Computed values

formula & symmetry & system & functional & remark & result \\
\hline
AuGaSe2 & Pna21 & - & PBEsol & - & cell volume per atom 24 Å^3/atom \\
L21 HfCu$_2$Al & - & neutral aluminum monovacancy (VAl), 32-atom cell & r2SCAN & - & mean outward relaxation of the nearest neighbours around the defect 0.008 angstrom; maximum atomic displacement in the host lattice 0.038 angstrom \\
Ti$_3$VO$_8$(010) & Immm, #71 & 9.7 Å film & rMS-RPBEl & - & maximum site-projected spin moment 0.973 Bohr magnetons \\
magnesium tungstate & C2/c, #15 & - & r2SCAN+rVV10 & doubtful & directional harmonic mean hole mass ⟨1/m$_h$*⟩⁻¹ 1.454 m₀ \\